Calculated properties

Mg<sub>2</sub>IrAu [Fm-3m, no. 225] by r²SCAN => ε″ (interband, 0.5 eV) 50, ε″ (interband, 0.75 eV) 45, ε″ (interband, 1 eV) 27, ε″ (interband, 1.25 eV) 21, ε″ (interband, 1.5 eV) 18, ε″ (interband, 2 eV) 13
Y<sub>2</sub>Mg<sub>2</sub>Fe [I4/mmm, no. 139] by r²SCAN => EFG V<sub>zz</sub> (Y) 0.56 ×10²¹ V/m², EFG asymmetry (Y) 0.00, EFG V<sub>zz</sub> (Mg) -0.36 ×10²¹ V/m², EFG asymmetry (Mg) 0.00, Mg quadrupolar coupling magnitude 1.75 MHz, highest ν<sub>NQR</sub>(Mg) 0.524 MHz
Sr<sub>3</sub>In<sub>3</sub>Sn [C2/m, no. 12] by r²SCAN => ρλ along the worst axis 137 ×10⁻¹⁶ Ω m²
troilite FeS by r²SCAN => conduction-band effective mass 6.90 mₑ
Y2Ga3Al [Cm] by r²SCAN => mean Y Bader volume 16.8 Å³, mean Ga Bader volume 23.9 Å³, mean Al Bader volume 16.5 Å³
La<sub>2</sub>MgRh<sub>4</sub>Sb<sub>3</sub> [P-4m2, no. 115] by r²SCAN => Mg quadrupolar coupling magnitude 2.79 MHz, highest ν<sub>NQR</sub>(Mg) 0.836 MHz
CuBr2·4H2O [P21/c] by r2SCAN+rVV10 => B/G 2.20, longitudinal wave velocity 3.50 km s⁻¹, transverse sound velocity 1.86 km s⁻¹, v<sub>m</sub> 2.08 km s⁻¹, Debye characteristic temperature 277 K, κ<sub>min</sub> 0.81 W/(m K)
La<sub>5</sub>Al<sub>2</sub> [Ibam, no. 72] by r²SCAN => elastic modulus c<sub>11</sub> 52.7 GPa, elastic modulus c<sub>12</sub> 38.1 GPa, elastic modulus c<sub>13</sub> 23.0 GPa, elastic modulus c<sub>22</sub> 48.2 GPa, elastic modulus c<sub>23</sub> 25.0 GPa, elastic modulus c<sub>33</sub> 76.4 GPa
Sr<sub>10</sub>TiRu<sub>4</sub>O<sub>20</sub> [I4/mmm, no. 139] by r²SCAN => average net Bader charge per Sr atom 1.60 e, average net Bader charge per Ti atom 2.32 e, average net Bader charge per Ru atom 1.83 e, average net Bader charge per O atom -1.28 e
MgNbRuIn [F-43m] by r²SCAN => rate of change of the band gap with pressure 0.9 meV/GPa, calculated volume deformation potential of the band gap a<sub>V</sub> -0.13 eV, calculated volume deformation potential of the minimum direct band gap -1.84 eV, bulk modulus 153 GPa
NaLi<sub>3</sub>Si<sub>6</sub> [Pnma, no. 62] by r²SCAN => VB1–VB2 splitting 0.55 eV
Li2Pd(OH)6·2H2O [P21/c] by r2SCAN+rVV10 => m<sub>h</sub>* (17° from c) 3.2 mₑ, valence-band hole effective mass at an angle of 17° to the reciprocal axis a* 14 mₑ